Computed values

r2SCAN+rVV10 gives the reaction O-H* + [Cu(iPr-amd)]2 → O-Cu2(iPr-amd)* + HiPr-amd (first ligand exchange; iPr-amd = N,N'-diisopropylacetamidinato) on α-cristobalite SiO2(101) slab with 4.9 single Si–OH groups per square nanometer of surface (1.63 nm² cell) a final-state Cu–O bond length (new bond) of 1.82 Å.